Simulation summary

Within r²SCAN molecular dynamics, the recoil ejection of HfF from the surface of hydroxylated monoclinic HfO2(001), with 7.6 bridging OH per nm², then modified (OH replaced by F: 5.7 per nm²) (outward-normal kick to the whole HfF group incl. shared ligands, 4 Hf-O, 1 Hf-F and 1 F-Hf bonds to the surface, Hf 1.16 Å below the highest atom, 1.06 nm² cell, 0 K, one trajectory, 16.4 eV recoil, departing fragment = kicked atoms plus ligands that stayed on them, minus any that broke away) (remark: may be off, as the trajectory didn't conserve energy well) is found to have a kinetic energy of the departing fragment along the normal (at 161.8 fs) of 0.80 eV and a kinetic energy of the departing fragment along the normal (at 223.3 fs) of 0.49 eV.

A Si atom (bonded to 3 H and N, and to O of the surface) of intact adsorbed trisilylamine on hydroxylated anatase TiO2(001), with 4.7 terminal OH per nm² (coverage 0.78 per nm²) was studied in r²SCAN+rVV10 (remark: the real surface's full reconstruction is left out), where its shortest bond length Si-H equals 1.48 Å, its longest bond length Si-H equals 1.66 Å, its bond length Si-N equals 1.91 Å, its bond length Si-O (to the surface) equals 1.68 Å and its height above the adsorbate-free surface's top heavy atom equals 0.6 Å.

the reaction SiHCl3* → SiHCl2* + Cl* on Ni-terminated δ-Ni2Si(100) (axes b < a < c) precovered with 5.7 Cl per nm² (A = 1.05 nm²) was studied in r²SCAN+rVV10//rev-vdW-DF2 (remark: the same calculation in rev-vdW-DF2 missed its lab check on clean surfaces' barriers; the layer rearranges into a higher form than its reference, and a lower one may exist; the barrier may be too high, as the path starts above the reactants' lowest state), where its reverse activation barrier from the separately adsorbed products equals 1.44 eV.

Within HSE06, amorphous In2O3 with one O atom replaced by Cl (on the site of a host O formerly bound to In (2.12 Å), In (2.15 Å), In (2.17 Å) and In (2.47 Å)) (remark: a learned potential made the glass; not checked against measurements; one site in one model) is found to have a Fermi level, counted upwards from the conduction band minimum, at which the ion takes two electrons and parts into a neutral O vacancy and a distant ion (charge +1) of 0.50 eV.